First-principles data

Within HSE12s, Ni₅Al₃ in Cmmm (+3% (010) biaxial strain) is found to have a calculated band gap of 0.00 eV.
Within r2SCAN, Rb2AcBiS4 in P2/m (at 6 GPa) is found to have a unit-cell edge length a of 7.200 Å, a unit cell dimension b of 4.167 Å, a lattice constant c of 7.732 Å, a density of 5.537 g/cm3, a mean NN distance of 2.924 Å and a minimum distance from Rb to its nearest neighbors of 3.150 Å.
Within MACE-MPA-0 (machine-learned potential), TaRuCo in P63/mmc (+3% uniaxial strain along [0001], other dimensions held) (remark: without LO-TO splitting) is found to have a highest-frequency Γ mode without LO–TO splitting of 226 cm⁻¹.
SrGaH₅ in F4̄3m was studied in r2SCAN, where its lowest ω_opt(Γ) (< 0 if imaginary) equals 89.66 cm⁻¹.
MgHfIrTl in F-43m was studied in HSE06, where its bulk modulus equals 146 GPa.
Within PET-OMAD-S (machine-learned potential), LaPt₂Ge₂ in I4/mmm (fixed LaFe₂Ge₂ cell) (remark: without LO-TO splitting) is found to have a highest-frequency Γ mode without LO–TO splitting of 326 cm⁻¹.
Hf₆MoWCo₄ in I4/mmm was studied in PET-OMat-S (machine-learned potential), where its lowest ω_opt(Γ) (< 0 if imaginary) equals 60.21 cm⁻¹.
Within WC, Cd3Sn3S2Se4 in P-3m1 is found to have a calculated band gap of 0.00 eV.
Ti₂Pt₂NiCuAl₂ in P4̄m2 (-3% uniaxial strain parallel to [001]) was studied in MACE-MPA-0 (machine-learned potential), where its lowest ω_opt(Γ) (< 0 if imaginary) equals -71.04 cm⁻¹.
CdMg₄S₄Se in I4̄m2 (-3% (110) biaxial strain) was studied in PBEsol, where its static relative permittivity equals 7.2.
TaW₄ in I4/mmm was studied in r2SCAN, where its electronic density of states near the Fermi level (within about 0.2 eV) equals 0.313 states/eV per atom, its Drude plasma energy ħω_p averaged over directions equals 5.923 eV, its in-plane Drude plasma frequency equals 6.004 eV, its c-axis unscreened plasma energy equals 5.760 eV, its ⟨ρλ⟩ (orientational average) equals 12.94 10⁻¹⁶ Ω m² and its ρλ figure of merit for basal-plane transport equals 12.59 10⁻¹⁶ Ω m².
Within HISS, Hg4CdS5 in R3m (on the lattice of Hg4ZnS5) is found to have a calculated direct gap Eg,dir of 1.095 eV.